| Formula | Functional | Remark | Shortest bond from adsorbate Al to surface Mo [Å] | Shortest bond from adsorbate H to surface Mo [Å] | Al-N bond length within the adsorbate [Å] | C-N bond length within the adsorbate [Å] | Al-H bond length within the adsorbate [Å] |
|---|---|---|---|---|---|---|---|
| AlH2(N(CH3)3) on Mo(110) | rev-vdW-DF2 | some starts fell apart, so it may be short-lived | 2.56 | 1.87 | 2.01 | 1.49 | 1.81 |